Within rev-vdW-DF2, the reaction Ru(CH2CHCHCH2)(PhEt)* → Ru(CH2CHCHCH2)* + PhEt* on Ru(10-15) precovered with 11.8 H per nm² (1.69 nm² cell, PhEt: ethylbenzene) (remark: this method missed its lab check on clean surfaces' barriers) is found to have a transition-state energy relative to the gas-phase reactant of -2.87 eV.
NH3* → NH2* + H* on Cp-precovered Rh(211) (1.7 Cp/nm²) (1.78 nm² cell) was studied in r2SCAN+rVV10//rev-vdW-DF2 (remark: the same calculation in rev-vdW-DF2 missed its lab check on clean surfaces' barriers; the search may have missed a lower arrangement of the layer; any barrier to entering the layer is left out; the slab's lower magnetic state isn't used), where its transition-state energy relative to the gas-phase reactant equals -0.31 eV.
Within rev-vdW-DF2, N2H4* → 2 NH2* on I-precovered Mo(321) (6.3 I/nm²) (1.11 nm² cell) (remark: this method missed its lab check on clean surfaces' barriers; the barrier may be too high, as the path starts above the reactants' lowest state; any barrier to entering the layer is left out) is found to have a transition-state energy relative to the gas-phase reactant of -0.68 eV.
the reaction IrCp(CO)2* → IrCp(CO)* + CO* on Ir(111) precovered with 3.7 NH per nm² (1.61 nm² cell) was studied in r2SCAN+rVV10//rev-vdW-DF2 (remark: the same calculation in rev-vdW-DF2 missed its lab check on clean surfaces' barriers; the layer has a lower arrangement that the search missed; the search may have missed a lower arrangement of the layer), where its transition-state energy relative to the gas-phase reactant equals -2.97 eV.